{"compound": "4H-Ge", "space_group": "P63/mmc", "system": "(0001) surface, 20.0 Å film, hydrogen-capped", "method": "rev-vdW-DF2", "remark": "doubtful: it includes the strain energy of another functional's geometry", "surface formation energy with respect to the bulk and H2 molecules [J/m²]": 0.468}
{"compound": "(110) zinc-blende Si0.5Ge0.5 surface", "space_group": "F-43m, cubic", "system": "H-capped slab of thickness 3.9 Å", "method": "PBE+D2", "remark": "doubtful: it includes the strain energy of another functional's geometry", "surface formation energy with respect to the bulk and H2 molecules [J/m²]": 0.370}
{"compound": "(111) c-Si surface", "system": "H-capped slab of thickness 9.4 Å", "method": "LDA", "surface formation energy with respect to the bulk and H2 molecules [J/m²]": 0.051}
{"compound": "(110) 3C-SiC surface", "system": "H-capped slab of thickness 9.3 Å", "method": "LDA", "remark": "doubtful: it includes the strain energy of another functional's geometry", "surface formation energy with respect to the bulk and H2 molecules [J/m²]": -0.181}
{"compound": "C", "space_group": "R-3", "system": "(10-11) surface, 7.1 Å film, hydrogen-capped", "method": "PBEsol", "surface formation energy with respect to the bulk and H2 molecules [J/m²]": -1.591}
{"compound": "(0001) hexagonal diamond Sn surface", "system": "H-capped slab of thickness 11.3 Å", "method": "rSCAN", "remark": "doubtful: it includes the strain energy of another functional's geometry", "surface formation energy with respect to the bulk and H2 molecules [J/m²]": 0.369}